Cd2MgTe3 [Cc], tellurium-on-cadmium antisite, site 4a: 0.0 0.42 0.0 by r2SCAN+rVV10 with HSE06 band edges → (+/2+) level relative to the valence band maximum 0.23 eV, (+/2+) level's depth below the conduction band minimum 1.92 eV, (0/+) level relative to the valence band maximum 0.65 eV, (0/+) level's depth below the conduction band minimum 1.50 eV, (−/0) level relative to the valence band maximum 1.46 eV, (−/0) level's depth below the conduction band minimum 0.69 eV